DFT results

orthorhombic Co$_{2}$Ni$_{3}$Ir [Cmmm] was studied in DFT-r2SCAN, where its net magnetization equals 1.20 T and its DOS spin polarization at E$_{F}$ equals -36 %.
Within r2SCAN+U, monoclinic AgV$_{2}$(PO$_{4}$)(P$_{2}$O$_{7}$) [C2/c] is found to have an electric field gradient V$_{zz}$ at Ag of 7.28 ×10²¹ V/m², an asymmetry parameter of the electric field gradient at Ag of 0.88, an electric field gradient V$_{zz}$ at V of -7.32 ×10²¹ V/m², an asymmetry parameter of the electric field gradient at V of 0.43, a V quadrupolar coupling constant C$_{Q}$ (absolute value) of 9.21 MHz and a position of the highest-frequency peak in the vanadium NQR spectrum of 1.94 MHz.
orthorhombic V$_{9}$Au$_{2}$Al [Pmmm] was studied in DFT-r2SCAN, where its total spin moment M$_{spin}$ with spin–orbit coupling (SOC) equals 0.15 μB per formula unit.
Within DFT-r2SCAN, NaAl(SeO4)2 [C2/m] is found to have a formation energy per atom of -1.46 eV/atom.
Within r2SCAN+U, monoclinic K$_{2}$TlFeF$_{6}$ [P2$_{1}$/c] is found to have a first-neighbor distance r(Fe–F) of 1.95 Å, a first-neighbor distance r(K–F) of 2.62 Å and a first-neighbor distance r(Tl–F) of 2.65 Å.
triclinic C$_{6}$H$_{12}$Li$_{2}$O$_{12}$S$_{2}$ [P$\bar{1}$] was studied in r2SCAN+rVV10, where its avg. Bader charge (Li) equals 0.92 e, its avg. Bader charge (H) equals 0.54 e, its avg. Bader charge (C) equals 0.15 e, its avg. Bader charge (O) equals -1.34 e and its avg. Bader charge (S) equals 3.39 e.
monoclinic InTiPSe5 [C2/m] was studied in r2SCAN+rVV10, where its occupation n_4p per Se atom equals 4.4 and its centre of gravity of the occupied Se 4p states with respect to the top of the valence band equals -2.97 eV.
Within r2SCAN + SOC, triclinic Te$_{2}$I$_{2}$Br$_{2}$ [P1] is found to have an energy separation of the spin-split valence bands of 220 meV, a CB spin splitting of 23 meV and a conduction band spin splitting parameter α$_{c}$ of 0.54 eV Å.
Within r2SCAN shifted to the HSE06 gap, NaGdCr2O8 [I-4m2] is found to have a long-wavelength limit of the optical refractive index n$_{∞}$ of 2.10, an ε$_{∞}$ of 4.41, a refractive index at 589 nm of 2.19, a birefringence Δn at long wavelengths of 0.120, a birefringence at 589 nm of 0.129 and a reciprocal dispersive power of 16.
K3LiSi4 [Pnma] was studied in DFT-r2SCAN, where its average QTAIM atomic volume of K equals 24.4 Å3, its average QTAIM atomic volume of Li equals 4.0 Å3 and its average QTAIM atomic volume of Si equals 37.7 Å3.
tetragonal Rb$_{2}$NiO$_{2}$ [I4/mmm] was studied in r2SCAN+U, where its electron effective mass equals 13.00 m0.
orthorhombic AgTaO$_{2}$(SeO$_{3}$) [Pbcm] was studied in DFT-r2SCAN, where its n-type DOS effective mass equals 1.7 m0, its effective DOS N$_{c}$ (T = 300 K) equals 5.4e+19 cm^-3, its energy separation between the two lowest conduction bands equals 0.00 eV, its hole mass equals 4.7 m0, its valence band DOS mass equals 9.3 m0 and its hole effective density of states (Nv) at 300 K equals 7.1e+20 cm^-3.
Within DFT-r2SCAN, orthorhombic Ti$_{5}$Ta$_{2}$Nb [Fmm2] is found to have a bandgap calculated with spin–orbit coupling (SOC) of 0.00 eV.
Within DFT-r2SCAN, orthorhombic BaLaAuSi$_{3}$ [Fmmm] is found to have an occupation n_5p per Ba atom of 6.0, a barycentre of the filled part of the Ba 5p band referenced to the Fermi energy of -13.53 eV, an occupation n_5d per La atom of 2.2, a barycentre of the filled part of the La 5d band referenced to the Fermi energy of -2.29 eV, an occupation n_4f per La atom of 0.1 and a barycentre of the filled part of the La 4f band referenced to the Fermi energy of -1.92 eV.
Within DFT-r2SCAN, Ca2GeAs2 [Cmc21] is found to have an occupation n_4s per Ge atom of 1.6, a centre of gravity of the occupied Ge 4s states with respect to the top of the valence band of -8.58 eV, an occupation n_4p per Ge atom of 2.7, an occupation n_4s per As atom of 1.7, a centre of gravity of the occupied As 4s states with respect to the top of the valence band of -10.82 eV and an occupation n_4p per As atom of 4.3.
Within r2SCAN+rVV10, tetragonal Rb$_{3}$Sn$_{2}$I$_{5}$Br$_{2}$ [I4/mmm] is found to have an electric field gradient V$_{zz}$ at Sn of -1.10 ×10²¹ V/m², an asymmetry parameter of the electric field gradient at Sn of 0.00, an electric field gradient V$_{zz}$ at Br of 17.3 ×10²¹ V/m², an asymmetry parameter of the electric field gradient at Br of 0.00, a Br quadrupolar coupling constant C$_{Q}$ (absolute value) of 129 MHz and a position of the highest-frequency peak in the bromine NQR spectrum of 64.4 MHz.